DFT results

hybrid DFT (HSE06) run on rutile tin dioxide [P42/mnm], cobalt atom occupying a tin lattice site (Co_Sn), charge 0, spin 1/2, about D2h symmetry, nucleus: Co with 6 O at 1.91 to 1.93 Å, part of the defect and with the most spin (remark: transition-metal guests' couplings missed their lab check; the orbital term is left out, and may be large) finished: isotropic ⁵⁹Co hyperfine coupling a = -115 MHz, axial ⁵⁹Co hyperfine coupling b (A∥ = a + 2b) = -136 MHz